Computed values

RuAl [Pm-3m], [001] step on the (110) surface, unreconstructed single-layer step, vicinal (320) surface, terrace width 10.5 Å, second most stable edge termination in PBEsol at mid-range chemical potentials, lowest-coordinated atom Ru (CN 8), deficit of 0.5 Al atoms per period relative to bulk and terraces
functional: r2SCAN+rVV10 on rescaled PBEsol geometries
remark: run without spin, though a magnetic state lies lower; such dipoles came out smaller than the few measured ones
step-induced dipole moment μ per edge repeat (μ > 0 lowers the work function): 0.190 D